DFT results

crystal	symmetry	functional	result
CsBaSiO4H	No. 4	r2SCAN meta-GGA	5p orbital population per Cs atom (occupied states) 5.9; DOS-weighted average of E − E_VBM over occupied Cs 5p states -6.69 eV; 5p orbital population per Ba atom (occupied states) 5.9; DOS-weighted average of E − E_VBM over occupied Ba 5p states -10.67 eV; 1s orbital population per H atom (occupied states) 0.4; DOS-weighted average of E − E_VBM over occupied H 1s states -6.62 eV
Hf4NiPt3	Pm	r2SCAN meta-GGA	5d orbital population per Hf atom (occupied states) 3.0; hafnium 5d band centre (filled states only, Fermi level at zero) -2.83 eV; 3d orbital population per Ni atom (occupied states) 8.8; nickel 3d band centre (filled states only, Fermi level at zero) -2.17 eV; 5d orbital population per Pt atom (occupied states) 8.8; platinum 5d band centre (filled states only, Fermi level at zero) -4.35 eV
In2CuBaGe	No. 107	r2SCAN meta-GGA	5p orbital population per In atom (occupied states) 2.2; indium 5p band centre (filled states only, Fermi level at zero) -3.14 eV; 4s orbital population per Ge atom (occupied states) 1.5; germanium 4s band centre (filled states only, Fermi level at zero) -8.22 eV; 4p orbital population per Ge atom (occupied states) 3.2; germanium 4p band centre (filled states only, Fermi level at zero) -2.45 eV
Co6NbTi5	No. 71	r2SCAN meta-GGA	3d orbital population per Ti atom (occupied states) 2.9; titanium 3d band centre (filled states only, Fermi level at zero) -2.28 eV; 4d orbital population per Nb atom (occupied states) 4.5; niobium 4d band centre (filled states only, Fermi level at zero) -2.57 eV; 3d orbital population per Co atom (occupied states) 7.8; cobalt 3d band centre (filled states only, Fermi level at zero) -2.62 eV
C16H24N2NiO14S2	No. 2	r2SCAN+rVV10	2p orbital population per C atom (occupied states) 2.7; DOS-weighted average of E − E_VBM over occupied C 2p states -5.44 eV; 2p orbital population per O atom (occupied states) 4.8; DOS-weighted average of E − E_VBM over occupied O 2p states -4.38 eV; 3p orbital population per S atom (occupied states) 3.8; DOS-weighted average of E − E_VBM over occupied S 3p states -3.00 eV
EuK2Si4O10F	No. 11	r2SCAN meta-GGA	3p orbital population per Si atom (occupied states) 0.9; DOS-weighted average of E − E_VBM over occupied Si 3p states -5.14 eV; 2p orbital population per O atom (occupied states) 5.1; DOS-weighted average of E − E_VBM over occupied O 2p states -3.19 eV; 2p orbital population per F atom (occupied states) 5.6; DOS-weighted average of E − E_VBM over occupied F 2p states -3.65 eV
CaAl6	P4/nbm	r2SCAN meta-GGA	3p orbital population per Al atom (occupied states) 2.2; aluminum 3p band centre (filled states only, Fermi level at zero) -3.28 eV
Cd2AgMg	No. 59	r2SCAN meta-GGA	4d orbital population per Ag atom (occupied states) 9.9; silver 4d band centre (filled states only, Fermi level at zero) -5.31 eV; 4d orbital population per Cd atom (occupied states) 10; cadmium 4d band centre (filled states only, Fermi level at zero) -9.48 eV
EuBS3O12	No. 15	r2SCAN meta-GGA	3p orbital population per S atom (occupied states) 1.3; DOS-weighted average of E − E_VBM over occupied S 3p states -6.47 eV; 2p orbital population per O atom (occupied states) 4.8; DOS-weighted average of E − E_VBM over occupied O 2p states -3.12 eV
ZnSr2O2Br2	No. 139	r2SCAN+rVV10	3d orbital population per Zn atom (occupied states) 9.9; DOS-weighted average of E − E_VBM over occupied Zn 3d states -6.19 eV; 2p orbital population per O atom (occupied states) 5.4; DOS-weighted average of E − E_VBM over occupied O 2p states -2.95 eV; 4p orbital population per Br atom (occupied states) 5.7; DOS-weighted average of E − E_VBM over occupied Br 4p states -3.75 eV
Ag2GaSn	P21/m	r2SCAN meta-GGA	5s orbital population per Sn atom (occupied states) 1.6; tin 5s band centre (filled states only, Fermi level at zero) -6.99 eV; 5p orbital population per Sn atom (occupied states) 2.7; tin 5p band centre (filled states only, Fermi level at zero) -3.01 eV
Pa2CeNa3Se6	No. 12	r2SCAN+rVV10	4p orbital population per Se atom (occupied states) 4.6; selenium 4p band centre (filled states only, Fermi level at zero) -3.90 eV
RhB (rhodium monoboride)	No. 62	r2SCAN meta-GGA	4d orbital population per Rh atom (occupied states) 8.1; rhodium 4d band centre (filled states only, Fermi level at zero) -3.49 eV; 2p orbital population per B atom (occupied states) 2.4; boron 2p band centre (filled states only, Fermi level at zero) -5.61 eV
BaAs3	No. 12	r2SCAN+rVV10	5p orbital population per Ba atom (occupied states) 6.0; barium 5p band centre (filled states only, Fermi level at zero) -13.91 eV; 4s orbital population per As atom (occupied states) 1.7; arsenic 4s band centre (filled states only, Fermi level at zero) -11.26 eV; 4p orbital population per As atom (occupied states) 3.7; arsenic 4p band centre (filled states only, Fermi level at zero) -3.49 eV
K3HoP2O8	No. 11	r2SCAN meta-GGA	2p orbital population per O atom (occupied states) 5.1; DOS-weighted average of E − E_VBM over occupied O 2p states -2.41 eV
Al5CuW2	No. 123	r2SCAN meta-GGA	5d orbital population per W atom (occupied states) 5.5; tungsten 5d band centre (filled states only, Fermi level at zero) -2.57 eV; 3d orbital population per Cu atom (occupied states) 9.7; copper 3d band centre (filled states only, Fermi level at zero) -3.40 eV; 3p orbital population per Al atom (occupied states) 2.2; aluminum 3p band centre (filled states only, Fermi level at zero) -4.41 eV
TiCoTeO6	No. 163	r2SCAN+U	3d orbital population per Co atom (occupied states) 7.1; DOS-weighted average of E − E_VBM over occupied Co 3d states -2.23 eV; 3d orbital population per Ti atom (occupied states) 1.8; DOS-weighted average of E − E_VBM over occupied Ti 3d states -3.34 eV; 5s orbital population per Te atom (occupied states) 0.7; DOS-weighted average of E − E_VBM over occupied Te 5s states -9.51 eV
SnAu2Pd4	No. 1	r2SCAN meta-GGA	4d orbital population per Pd atom (occupied states) 9.4; palladium 4d band centre (filled states only, Fermi level at zero) -2.59 eV; 5d orbital population per Au atom (occupied states) 9.7; gold 5d band centre (filled states only, Fermi level at zero) -4.26 eV; 5s orbital population per Sn atom (occupied states) 1.4; tin 5s band centre (filled states only, Fermi level at zero) -8.01 eV
C8H2O4Br4	No. 12	r2SCAN+rVV10	4p orbital population per Br atom (occupied states) 5.0; DOS-weighted average of E − E_VBM over occupied Br 4p states -2.30 eV
Ga3Sc5Y	No. 193	r2SCAN meta-GGA	4p orbital population per Ga atom (occupied states) 2.8; gallium 4p band centre (filled states only, Fermi level at zero) -1.86 eV
Sr3Au4Si2	C2/m	r2SCAN meta-GGA	5d orbital population per Au atom (occupied states) 9.7; gold 5d band centre (filled states only, Fermi level at zero) -4.81 eV; 3p orbital population per Si atom (occupied states) 3.6; silicon 3p band centre (filled states only, Fermi level at zero) -2.41 eV
WCs3Cl2F6	No. 12	r2SCAN+U	2p orbital population per F atom (occupied states) 5.5; DOS-weighted average of E − E_VBM over occupied F 2p states -4.93 eV
ZnScY3	No. 63	r2SCAN meta-GGA	4d orbital population per Y atom (occupied states) 2.3; yttrium 4d band centre (filled states only, Fermi level at zero) -1.10 eV; 3d orbital population per Sc atom (occupied states) 1.7; scandium 3d band centre (filled states only, Fermi level at zero) -0.85 eV; 3d orbital population per Zn atom (occupied states) 9.9; zinc 3d band centre (filled states only, Fermi level at zero) -7.14 eV
Ni13Eu3B2	No. 191	r2SCAN meta-GGA	5d orbital population per Eu atom (occupied states) 2.2; europium 5d band centre (filled states only, Fermi level at zero) -3.04 eV; 4f orbital population per Eu atom (occupied states) 6.7; europium 4f band centre (filled states only, Fermi level at zero) -0.41 eV; 3d orbital population per Ni atom (occupied states) 8.8; nickel 3d band centre (filled states only, Fermi level at zero) -2.01 eV